Calculations on a neutral Al antisite on the Ga site (AlGa) in monoclinic Ga<sub>2</sub>AlLi<sub>3</sub>O<sub>6</sub> (C2/m, no. 12) (36-atom supercell, referenced to the pure elements) with SCAN (remark: doubtful: it includes the strain energy of another functional's geometry) yield a formation energy of -3.15 eV.
Calculations on a (100)-oriented monoclinic Al<sub>4</sub>CuPt surface (C2/m, no. 12) (d<sub>slab</sub> = 20.2 Å) with DFT-r2SCAN yield a WF of 4.23 eV.
Calculations on a (11-20)-oriented rhombohedral Cu<sub>2</sub>NiSr surface (R3m, no. 160) (d<sub>slab</sub> = 10.3 Å) with DFT-r2SCAN yield an average nearest-neighbour interatomic distance of 2.485 Å, a slab thickness d between the centres of the outermost atoms of 8.702 Å and a minimum distance between any two atoms of 2.327 Å.
Calculations on hexagonal AlHf<sub>4</sub>C<sub>2</sub>Te (P-6m2, no. 187) with BLYP yield an electronic density of states near the Fermi level (within about 0.4 eV) of 0.278 states/eV per atom.
Calculations on the (110) surface of SrCa3Ge2 (Pmc21) (12.8 Å film) with WC yield a VBM depth below vacuum of 1.51 eV.
Calculations on W3ReS2Se6 (Pm) with GFN1-xTB (tight binding) (remark: doubtful: it relaxed to a cell whose proportions differ from the given one's by over 8%) yield an electronic density of states near the Fermi level (within about 0.4 eV) of 0.221 states/eV per atom.
Calculations on substitutional S on the Cl site (SCl) in tetragonal ordered LiCl<sub>0.5</sub>Br<sub>0.5</sub> (I-42d, no. 122) (substitution level 1/8) with DFT-HSE06 yield a theoretical maximum gap around the Fermi energy of 4.739 eV, a theoretical ε(lowest unoccupied) − ε(highest occupied) of 0.000 eV, a net spin magnetization integrated over the cell of 1 μB and a maximum spin magnetic moment on a single atom of 0.508 μB.
Calculations on a neutral U vacancy (VU) in monoclinic cesium diuranate (C2/m, no. 12) (cell size N<sub>atoms</sub> = 33) with DFT-r2SCAN yield a maximum spin magnetic moment on a single atom of 0.385 μB.
Calculations on tetragonal Cu<sub>2</sub>MgSiSe<sub>4</sub> (I-42m, no. 121) with PET-OMat-S (machine-learned potential) (remark: without LO-TO splitting) yield a highest Γ-point phonon frequency of 396 1/cm.
With CAM-B3LYP, we obtain for orthorhombic ZnMgCdO<sub>3</sub> (Cmc2<sub>1</sub>, no. 36) (remark: doubtful: it includes the strain energy of another functional's geometry) a ΔE<sub>mix</sub> vs. P21 CdZn<sub>2</sub>O<sub>3</sub> and P21 CdMg<sub>2</sub>O<sub>3</sub> of 0.249 meV per atom.
Calculations on a (001)-oriented orthorhombic In<sub>2</sub>AuPd<sub>8</sub> surface (Immm, no. 71) (d<sub>slab</sub> = 18.0 Å) with DFT-PBEsol yield a surface energy per unit area of 1.63 J/m^2.
Calculations on tetragonal Ag<sub>4</sub>Lu (I4/m, no. 87) with DFT-HSE06 (remark: doubtful: it includes the strain energy of another functional's geometry) yield a formation energy per atom of -0.21 eV per atom.